Computed values

## pristine Pt(111), reaction C4H9S* → C4H9* + S* at a full inhibitor layer of butanethiol (bound by BuSH → C4H9S* + ½ H2; 5.4 per nm²), lateral cell area: 1.67 nm²
transition-state theory on r²SCAN+rVV10 results
remark: this method missed its lab check on layers' densities and losses; the reference surface relaxed to a lower form; with estimated vibrations
Arrhenius E$_{a}$ of the forward reaction at 250 °C: 0.72 eV
forward log10 A (A in s⁻¹, 250 °C): 12.9
log10 of the forward rate constant in s⁻¹ at 250 °C: 6.0
log10 of the gross forward rate per site in s⁻¹ at 250 °C, not corrected for the reverse reaction: 6.0

## amorphous InGaZnO4 with 6.9 OH per nm², reaction MoF6 → MoF5* + F* (with one of the surface's O pulled off it and onto the Mo), 1.16 nm² cell, gas at 10 Pa
transition-state theory on ωB97M-V//r²SCAN+rVV10 results
remark: r2SCAN+rVV10 missed its lab check on sticking probabilities; a lower, reacted state exists; an approximate top, which may be no true saddle; one patch of a glass that a learned potential made; other bonds change too; the saddle covers only part of the step; the saddle may be that of another motion; the slab has a lower form; with estimated vibrations
log10 of the backward rate constant (s⁻¹) at 250 °C: 10.8

## clean (100)-oriented TiN surface, reaction RuCpEt(CO)2 → Ru(C5H5)(CO)2* + Et* (RuCpEt(CO)2 = dicarbonyl(cyclopentadienyl)(ethyl)ruthenium) at a full inhibitor layer of acetic acid (bound by AcOH → C2H3O2* + ½ H2; 5.6 per nm²), lateral cell area 1.78 nm², under 10 Pa of gas
transition-state theory on rev-vdW-DF2//r²SCAN+rVV10 results
remark: not checked against measurements; an unconfirmed saddle; with estimated vibrations
Arrhenius activation energy referenced to the adsorbed state at 250 °C: 2.42 eV
log10 of the surface reaction rate constant relative to the adsorbed state, k in s⁻¹, T = 250 °C: -9.6
log10 of the gross forward rate per site in s⁻¹ at 250 °C, not corrected for the reverse reaction: -21.0

## bare (001) face of TiSi$_{2}$ in the C54 structure versus a-SiO$_{2}$ with an areal OH density of 4.1 nm⁻², initial uptake of methoxo(methyl)bis(methylcyclopentadienyl)hafnium with no inhibitor, precursor partial pressure 10 Pa
transition-state theory on rev-vdW-DF2//r²SCAN+rVV10 (no better than guessing on published processes) results
remark: this method missed its lab check on sticking probabilities; first steps on ideal surfaces, not a film's selectivity; one patch of a glass that a learned potential made; the reference surface relaxed to a lower form; the slab has a lower form; this approach missed its lab check on selectivity; uptake on TiSi2(001) may be too high
log₁₀ of the uptake-rate ratio of TiSi$_{2}$(001) to SiO$_{2}$ at 150 °C: 0.1
log₁₀ of the uptake-rate ratio of TiSi$_{2}$(001) to SiO$_{2}$ at 250 °C: 0.9
log₁₀ of the uptake-rate ratio of TiSi$_{2}$(001) to SiO$_{2}$ at 350 °C: 1.9